Computed values

| formula | space group | case | theory | remark | surface formation energy [J m-2] |
|---|---|---|---|---|---|
| Cs3Bi (331) | Fm-3m, #225 | - | DFT-r2SCAN | - | 0.19 |
| Ho2CTe (10-11) | P63/mmc, #194 | - | r²SCAN+rVV10 | - | 1.22 |
| LuAlO3 (100) | Pnma, #62 | - | DFT-r2SCAN | - | 1.75 |
| Y3Ni (021) | Pnma, #62 | - | DFT-r2SCAN | - | 1.14 |
| Ti5ON4 (010) | Immm, #71 | - | DFT-r2SCAN | - | 1.39 |
| LiPtAl2 (331) | Fm-3m, #225 | - | DFT-r2SCAN | - | 1.30 |
| C6N4 (20-1) | P21/c, #14 | - | r²SCAN+D4 | - | 0.15 |
| Ca2BiMnO6 (110) | P-1, #2 | - | DFT-r2SCAN | perhaps lowered by a distortion | 0.88 |
| Ag2HgTeBr2 (110) | Cmc21, #36 | - | r²SCAN+rVV10 | perhaps lowered by a distortion | 0.24 |
| In2GeS (110) | I-42d, #122 | - | r²SCAN+rVV10 | - | 0.62 |
| IrSb2 (100) | P21/c, #14 | - | DFT-r2SCAN | - | 1.06 |
| NdNi2Bi2 (211) | P4/nmm, #129 | spin polarization neglected | DFT-r2SCAN | perhaps lowered by a distortion | 0.69 |
| ABW-type LiZnPO4·H2O (010) | - | - | r²SCAN+rVV10 | - | 0.61 |
| AgAsO2 (101) | P21, #4 | - | DFT-r2SCAN | - | 0.23 |
| Mn2Al3 (211) | P4132, #213 | - | DFT-r2SCAN | - | 1.56 |
| Zn2Si2AsP3 (11-1) | C2, #5 | - | r²SCAN+rVV10 | - | 1.07 |
| Cs3OBr (21-30) | P63/mmc, #194 | - | r²SCAN+rVV10 | perhaps lowered by a distortion | 0.20 |
| A15 Cr3Si (211) | - | spin polarization neglected | DFT-PBEsol | - | 3.31 |
| Pt5SiSb (113) | P4/mmm, #123 | - | DFT-r2SCAN | - | 1.32 |
| Hf6NiAl2 (111) | Ama2, #40 | spin polarization neglected | DFT-r2SCAN | - | 2.08 |
| RaSrNBr (01-18) | R-3m, #166 | - | r²SCAN+rVV10 | - | 0.44 |
| P (100) | C2/m, #12 | - | r²SCAN+rVV10 | - | 0.13 |
| Cs3AuSn4 | Pmmn | (120) surface | DFT-r2SCAN | - | 0.22 |
| Cd2Ge2AsP3 (30-1) | C2, #5 | - | DFT-r2SCAN | - | 0.70 |
| Rb2Au5In3 (213) | C2/m, #12 | - | DFT-r2SCAN | perhaps lowered by a distortion | 0.45 |
| Fe2Co5 (10-1) | C2/m, #12 | - | DFT-r2SCAN | - | 2.75 |
| CaFe2As2 (103) | I4/mmm, #139 | - | DFT-r2SCAN | - | 0.68 |
| hexagonal MnSb (11-20) | - | - | DFT-r2SCAN | - | 0.92 |
| ZrMoN2 (212) | Pnma, #62 | - | DFT-r2SCAN | - | 2.18 |
| K2Ga3 (102) | I4/mmm, #139 | - | DFT-r2SCAN | perhaps lowered by a distortion | 0.41 |
| Sm2PtGe2 (001) | C2/m, #12 | - | DFT-r2SCAN | - | 1.01 |
| TiRuO4 (130) | Cmmm, #65 | - | DFT-r2SCAN | - | 1.19 |